DFT results

- tetragonal aluminum orthotantalate in I-4m2: DFT-PBE lowest optical phonon at the zone centre (negative if imaginary) 168.2 cm⁻¹, mean electronic relative permittivity 4.416, long-wavelength refractive index (mean over directions) 2.101, birefringence (extraordinary less ordinary index) 0.007
- ReO3-type tungstia, ε_biax = +1.5% in the (110) plane: rVV10 lowest optical phonon at the zone centre (negative if imaginary) -325.2 cm⁻¹